{"compound": "CsNaCdS2", "space_group": "I-4m2", "method": "r²SCAN+D3(BJ)", "formation energy [eV/atom]": -1.21}
{"compound": "BAl2N3", "space_group": "Cc", "system": "biaxial ε_∥ = -1%, (100) plane", "method": "PBEsol", "static dielectric constant": 9.2}